Calculated properties

formula & case & method & remark & energy of the transition state relative to the neutral passivated site alone and an electron at the conduction edge of Si0.5Ge0.5 [eV] & energy of the final state relative to the neutral passivated site alone and an electron at the conduction edge of Si0.5Ge0.5 [eV] \\
\hline
SiO2 on Si0.5Ge0.5(001) strained to Si & Si dangling bond (backed by two Si and one Ge, a model of the Pb1 centre) near the interface, 1.0 Å into the Si0.5Ge0.5 from interface 1, total charge -1, reaction: Si-H → bare Si + H in a nearby bond & HISS & one path at one site in one model; the bonds that change differ from those named; the same calculation in HSE06 missed its lab check & 2.59 & 2.21 \\